DFT results

Calculations on the (100) facet of vanadium silicide V7Si (I4/mmm) (10.5 Å film) with HSE06 (remark: doubtful: it includes the strain energy of another functional's geometry) yield a γ_surf of 2.71 J/m2.
Calculations on V5B2Ge (I4/mcm) with r²SCAN yield a DOS near E_F (about ±0.4 eV) of 0.434 states/eV per atom.
Calculations on the ruthenium palladium oxide RuPd2O6 (P-31m) with LDA (remark: doubtful: it includes the strain energy of another functional's geometry) yield a heat of formation of -0.75 eV per atom.
Calculations on GdTaO4 (P2/c) with PBE0-1/3 yield a calculated width of the largest electronic gap close to E_F of 7.330 eV, a calculated E_gap (HOMO-LUMO) of 7.330 eV and a max. atomic spin moment m_s of 6.949 μB.
Calculations on La5NS4 (I4/mmm) with WC (remark: doubtful: it includes the strain energy of another functional's geometry) yield a heat of formation of -2.11 eV per atom.
Calculations on the copper aluminum titanium sulfide CuAlTiS4 (Imma) with r²SCAN yield a unit-cell parameter a of 6.977 Å, a b-axis length of 7.046 Å and a c of 10.06 Å.
With rMS-RPBEl, we obtain for the (010) facet of ordered NbAs0.5P0.5 (Imm2) (15.3 Å film) (remark: doubtful: it includes the strain energy of another functional's geometry) a γ_surf of 2.37 J/m2.
Calculations on the (100) surface of Li2RaGeSe4 (I-42m) (3.5 Å film) with HSE06 yield an ionization potential (IP) of 6.09 eV.
Calculations on the rubidium niobium chloride Rb2NbCl6 (Fm-3m) with r2SCAN+D3(BJ)-ATM yield a DOS near E_F (about ±0.4 eV) of 0.792 states/eV per atom.
With PBEsol, we obtain for the (11-20) facet of Co3Ni2 intermetallic (R-3m) (6.1 Å film) a DOS near E_F (about ±0.2 eV) of 1.235 states/eV per atom, an electron spin polarization in an energy window around E_F of -75.15 % and a max. atomic spin moment m_s of 1.893 μB.
Calculations on a neutral interstitial H atom in lead titanium tin oxide PbTi2SnO6 (Amm2) (30-atom cell, from the pure elements) with PET-OMat-S (machine-learned potential) yield a defect formation enthalpy ΔH_f of 0.86 eV.
Calculations on Ni substituting for Cu in Cu2CdSnSe3Te (Cm) (12.5% Ni) with HSE06 (remark: doubtful: the moment doesn't fit the electron count, so bands are partly filled on this k-mesh) yield a calculated width of the largest electronic gap close to E_F of 0.446 eV, a calculated E_gap (HOMO-LUMO) of 0.000 eV, a net spin magnetic moment per cell of 2 μB and a max. atomic spin moment m_s of 1.499 μB.